First-principles data

When AuIn (space group Pnma) (+1.2% uniaxial deformation along [100]) is calculated with rMS-RPBEl, the calculated band gap is 0.00 eV. When unstrained AuIn (phase not stated) is measured, the band gap is 0 eV (a metal, no gap). We ran r2SCAN on Ru3NiAl4 (space group Cmmm) (+0.8% uniaxial deformation along [001]) and found that its calculated band gap is 0.00 eV. When Sc5Sb4S (space group I4/m) is calculated with HSE06, the calculated band gap is 0.00 eV. When Mg3Pt2In2 (space group R-3m) (fixed Mg3Ni2In2 cell) is calculated with HSE06, the calculated band gap is 0.00 eV.